DFT results

AcAgPo2 [R-3m] by HSE06 => calculated direct gap E_g^dir 1.19 eV, calculated band gap including spin-orbit coupling 0.54 eV
Cu2Mg4V2O11 [C2/m] by HSE06 => calculated direct gap E_g^dir 1.81 eV, density 3.68 g/cm3, energy above the convex hull of competing phases 161 meV/atom
L21 Ru2TiSn by r2SCAN => calculated direct gap E_g^dir 0.23 eV
BiP2O6F [C222_1] by r²SCAN+rVV10 => calculated direct gap E_g^dir 4.65 eV
manganese ruthenium oxide (MnRuO4) [I4_1md] by r²SCANh => calculated direct gap E_g^dir 1.06 eV, density 6.21 g/cm3, energy above the convex hull of competing phases 4 meV/atom
PtO2(NO2)(NO3) [P42/m], no spin by r²SCAN+rVV10 => calculated direct gap E_g^dir 0.81 eV
CrGeI4 [P2/m] by HSE06 => calculated direct gap E_g^dir 1.92 eV
cesium iron molybdenum oxide (CsFeMoO5) [Pnma] by r²SCANh => calculated direct gap E_g^dir 3.71 eV, density 3.59 g/cm3, energy above the convex hull of competing phases 36 meV/atom
ZnCO3·5H2O [P-1] by HSE06 => calculated direct gap E_g^dir 6.35 eV
FeGeO3(OH) [Cc] by HSE06 => calculated direct gap E_g^dir 3.60 eV, calculated band gap including spin-orbit coupling 3.52 eV
GeBN2Cl [P3] by r²SCAN+rVV10 => calculated direct gap E_g^dir 3.82 eV
AlSbO3 [P4/nmm] by r²SCAN+rVV10 => calculated direct gap E_g^dir 2.58 eV
Sr2InAlO5 [P21/c] by r2SCAN => calculated direct gap E_g^dir 3.20 eV
mercury zinc oxide (Hg2ZnO3) [Pc] by r²SCAN+rVV10 => calculated direct gap E_g^dir 1.20 eV
copper magnesium aluminum telluride (CuMg2AlTe4) [I-4] by HSE06 => calculated direct gap E_g^dir 2.52 eV
hafnium zirconium oxide (HfZr2O6) [R-3m] by r2SCAN => calculated direct gap E_g^dir 4.74 eV